Formula & Symmetry & Method & Density of states within about 0.4 eV of the Fermi level [states/eV per atom] \\
\hline
Pt3Co2Si10 & I4/mmm & LAK & 0.158 \\